Simulation summary

Task: estimate the r2SCAN result for LaLuZrGa2 (I-4m2).
Answer: formation energy from the elements -0.48 eV per atom

Task: estimate the HSE06 result for monoclinic Rb2K3NaF6 (#5).
Answer: formation energy from the elements -2.70 eV per atom

Q: What does HSE06+D3(BJ) give for Au2P2Se3S (Cm) (remark: doubtful: it includes the strain energy of another functional's geometry)?
A: The formation energy from the elements is -0.01 eV per atom.

Q: What does SOGGA11 give for Ga3AlNSb3 (Pm)?
A: The formation energy from the elements is 0.03 eV per atom.

Task: estimate the vdW-DF3-opt2 result for monoclinic Cs2Pb2STe2 (#12).
Answer: formation energy from the elements -0.75 eV per atom

Task: estimate the PBEsol result for hexagonal LiMgP (#186).
Answer: formation energy from the elements -0.67 eV per atom

Task: estimate the r2SCAN result for rhombohedral CdHg6S7 (#160).
Answer: formation energy from the elements -0.31 eV per atom

Q: What does PBEsol give for tetragonal GaIn4N5 (#119)?
A: The formation energy from the elements is -0.08 eV per atom.

Task: estimate the r2SCAN result for monoclinic MgCd5S4Se2 (#8).
Answer: formation energy from the elements -0.93 eV per atom

Task: estimate the LDA result for tetragonal In2BSb3 (#119).
Answer: formation energy from the elements 0.29 eV per atom

Task: estimate the r2SCAN result for tetragonal InGa3As4 (#115).
Answer: formation energy from the elements -0.42 eV per atom

Q: What does BEEF-vdW give for Sr2CaPbTe4 (P2/m)?
A: The formation energy from the elements is -1.41 eV per atom.